Computed values

RPBE//r2SCAN+rVV10 run on SiO2 (amorphous, OH surface density 4.1/nm²), etch step (*O)3SiF + CF2(g) → (*O)2SiF-CF2-*O (CF2 inserting into the Si-O back bond), at a site with one Si that starts bonded to F at 1.56, O at 1.61, O at 1.62 and O at 1.63 Å, whose 1.61 Å bond breaks, 1.45 nm² cell (remark: not checked against measurements; one patch of a glass that a learned potential made; one site of one small amorphous model; the surface is metastable, as it has a lower form) finished: pre-reaction adsorption energy (negative = favorable) = 0.01 eV, reaction energy from separated reactants to product = -0.17 eV, reaction energy from separated reactants to product at the most favorable site found = -1.25 eV
DFT (PBEsol) run on perovskite SrTiO3 with 1 Zn and 2 Ta both substituting for Ti per 8 formula units, most favorable arrangement found, cell and ions relaxed, space group P1, referred to pseudo-cubic axes a ≤ b ≤ c (remark: the same calculation in r2SCAN+rVV10 missed its lab check; the cell is polar, so this may be a frozen ferroelectric's response; omits the quantum motion that keeps real SrTiO3 non-polar) finished: wavenumber of the soft transverse optical phonon polarised along a = 29 cm⁻¹, soft-mode frequency ωs in the b direction = 82 cm⁻¹, polar soft-mode frequency ωSM along c = 42 cm⁻¹, relative weight of the soft mode in the phonon part of the permittivity (E ∥ a) = 0.22, soft-mode fraction of the ionic dielectric tensor component ε_ion,bb = 0.20, relative contribution of the soft mode to the lattice dielectric constant along c = 0.13
HSE06+rVV10 on r2SCAN+rVV10 geometries run on lone W adatom on a suspended 1H-MoS2 sheet, one layer thick, where the three S columns around one ring are vacant (remark: the same calculation in r2SCAN+rVV10 missed its lab check; may not be converged) finished: energy of the transition state for crossing the sheet, with the free atom as zero = -4.77 eV, transition-state energy for passing through the sheet, relative to an adatom on the pristine sheet = -2.93 eV
DFT-LDA run on ZrO2 (polar orthorhombic Pca2₁) doped with Gd on 6.25% of the cation sublattice and charge-balanced by vacancies on 1.56% of O sites, (001)-oriented film at 0% epitaxial strain, biaxial, one Zr30Gd2O63 special quasirandom structure, uniform switching through the Pbcm phase, oxygen ions passing through the cation planes (remark: not checked against measurements) finished: polarization switching barrier = 148.0 meV per formula unit, total energy change on polarization reversal with the dopant configuration frozen = 14.7 meV per formula unit, switched charge density along c divided by two (Ps) = 68.4 μC/cm²
CCSD(T)//ωB97X-D3(BJ) run on Br-atom loss on electron ionization of gaseous CF2BrI (products: CF2I⁺ + Br + 2 e⁻) finished: thermodynamic threshold energy at 0 K = 10.74 eV
HSE06 (relaxed in HSE06) run on one Cl atom replacing one O atom in a-InGaZnO4 cooled at a rate of 270 K ps⁻¹, nearest neighbors of the original O atom: Ga (1.83 Å), Zn (2.02 Å), In (2.14 Å), In (2.21 Å), EF = EC, vs. ½Cl2 and ½O2 (remark: a learned potential made the glass; not checked against measurements; one site in one model; includes a lasting rearrangement of the glass) finished: defect formation energy, q = -1 = 3.69 eV
r2SCAN meta-GGA run on AlN, Cl_N defect, ground-state configuration in each charge state (remark: not checked against measurements) finished: relaxation volume in charge state +1 with the Fermi level at the valence band maximum = 14.2 Å^3, ΔV_rel (q = +1, EF = EC) = 21.0 Å^3, dE_f/dε_∥ ((001) biaxial strain, tension positive, charge state +1, EF = E_VBM) = -164 meV/%, rate of change of the formation energy with uniaxial-stress tensile strain along [100], q = +1, Fermi energy at the valence band edge, lowest value over orientations = -65 meV/%, maximum strain derivative of the defect formation energy over orientations, uniaxial tension along [100], charge state +1, Fermi level at the VBM = -45 meV/%
r2SCAN meta-GGA run on CoSi2 (space group Fm-3m), fluorite-type structure, in shear on (001) along [100], other stresses relaxed (remark: past the first instability in r2SCAN) finished: strain energy at 10.5% shear strain = 37.4 meV atom⁻¹, strain energy at 14% shear strain = 61.0 meV atom⁻¹, strain energy at 15.8% shear strain = 73.8 meV atom⁻¹, strain energy at 17.5% shear strain = 87.0 meV atom⁻¹, strain energy at 21% shear strain = 115.8 meV atom⁻¹, strain energy at 24.5% shear strain = 148.9 meV atom⁻¹
r2SCAN-D4//PBE0-D3(BJ) run on gas-phase reaction SiCl3OCH(CH2N(CH3)2)(CH3) → CH3N(CH3)CH2CHCH2 + SiCl3OH (remark: the same calculation in ωB97M-V missed its lab check on main-group barriers) finished: enthalpy of activation at 298 K for a single step = 206.9 kJ mol⁻¹
LAK run on Heusler InNi2Mg, r2SCAN-optimized geometry finished: ρλ at constant λ = 7.65 ×10⁻¹⁶ Ω m²
optB88-vdW//rev-vdW-DF2 run on surface reaction CH2OH_ads → CHOH_ads + H_ads on single-crystal Co(0001) (remark: the same calculation in rev-vdW-DF2 missed its lab check) finished: activation energy (Ea) relative to the adsorbed reactant state = 0.50 eV
r2SCAN+rVV10 run on layered hexagonal (held flat) Al0.67Sc0.33N with Be on 12.5% of the cation sites and compensating vacancies on 4.17% of the N sites, stress-free, one quasi-random Al26Sc16Be6N46 cell finished: volume per cation site = 21.61 Å^3, c/a = 1.264